DFT results

Ti3Pt3Ga2B (space group Amm2) by r2SCAN meta-GGA (remark: doubtful: it includes the strain energy of another functional's geometry) -> formation energy -0.6 eV per atom